When ordered In0.5Al0.5N [P3m1, no. 156] (+0.75% equibiaxial strain in (0001)) is calculated with LDA, the ε⊥ (normal to the (0001) plane) is -0.452 %.

When Be2Zn2STe3 [Cm, no. 8] is calculated with PW91, the calculated band gap is 1.33 eV.

We ran PET-OMat-S (machine-learned potential) on Ge2SiN4 [R3m, no. 160] (+1.5% equibiaxial strain in (0001)) and found that its strain-induced change in total energy is 7.957 meV atom⁻¹ and its average in-plane normal stress (+ tensile, − compressive) is 8.450 GPa.

When CdZnHg2Te4 [P-42m, no. 111] (+1% uniaxial deformation along [001]) is calculated with PBE (remark: doubtful: so small a gap may close between the k-points), the calculated band gap is 0.02 eV.